- TiNbSiGe [Pmmn]: PET-OMat-S (machine-learned potential) volume 16 Å³ per atom
- KMg2AsS [I-4m2]: DFT-PBE volume 30 Å³ per atom
- PtBi2 [I4/mmm], (100) surface, 5.1 Å film: DFT-PBE E_vac − EF 3.9 eV
- (001)-oriented CrB-type NiB surface, film 5.9 angstroms in thickness: DFT-PBEsol E_vac − EF 5.3 eV
- SiGe7 [Cm], neutral missing germanium atom (site 5 of 7), 32-site supercell: DFT-PBE mean radial shift ⟨Δr⟩ of the defect's first neighbours (negative if inward) -0.142 Å, largest displacement of a host atom 0.390 Å
- Sn2ZrPtS4Se4, two-dimensional crystal: DFT (LDA) conduction band minimum below the vacuum level 5.5 eV
- Cd2HgSeTe2 [P3m1]: DFT-PBEsol lattice parameter a 4.508 Å, c 11.02 Å
- (100)-oriented TiSiO4 surface [Cmmm], film 9.4 angstroms in thickness: DFT-PBE conduction band minimum below the vacuum level 6.7 eV